DFT results

Within LAK on r2SCAN geometries, InGaZnO$_4$ (space group R3m) doped with 3.1×10²¹ cm⁻³ Ta on 25% of the Ga sites (periodically doped crystal, Ga and Zn segregated by layer, neutral dopants, cell held at the pristine r2SCAN size and shape, no spin-orbit interaction) (remark: not checked against measurements; dopant states pin the Fermi level, so the carrier count is an estimate) is found to have a Fermi level above the conduction band edge of 2.081 eV.